Simulation summary

CuCoGe2 [Pmn2_1, orthorhombic], Pd_Co, doped with 25% palladium by DFT-PBEsol → N(E) within ~0.4 eV of EF 0.404 states/eV per atom